- ordered Mg0.2Cd0.2Zn0.6Se [#160]: MACE-MPA-0+D3(BJ) (machine-learned potential) bulk elastic modulus 56 GPa
- ordered Si0.5Sn0.5 [#15], under biaxial strain of +0.5% in the (001) plane: revPBE calculated lowest direct bandgap 0.439 eV
- nickel chromate [#62]: PBEsol+U magnetization M 0.3 μ_B/atom
- CoNiCu2 [#99]: MACE-MPA-0 (machine-learned potential) bulk elastic modulus 159 GPa
- K2ZrWO6 [#123], (100)-plane biaxial strain: -2.4%, cell clamped out of plane: PET-MAD-S 1.6 (machine-learned potential) E_strain 19.99 meV per atom, mean in-plane normal stress in the tension-positive convention -10.71 GPa
- TiMoGe4 [#13], keeping the TiMoSi4 lattice: r2SCAN density of states within about 0.4 eV of the Fermi energy 0.398 states/eV per atom
- Sn3HfTi2O9 [#99]: RPBE conduction-band effective mass 1.11 m_e
- InGa2Sb3 [#44]: PBEsol (remark: doubtful: it includes the strain energy of another functional's geometry) E_f -0.1 eV atom⁻¹